DFT-r2SCAN gives orthorhombic La₃AgO₅ [Pnma, orthorhombic] a volume of 17.9 Å³ per atom.

DFT-r2SCAN gives CaSn8 [P-3m1] a volume of 33.8 Å³ per atom.

r2SCAN+rVV10 gives BaZnTi2N4 [P213] a volume of 14.5 Å³ per atom.

DFT-r2SCAN gives monoclinic Ni₂Co₂SeS₇ [Pm, monoclinic] a volume of 15.4 Å³ per atom.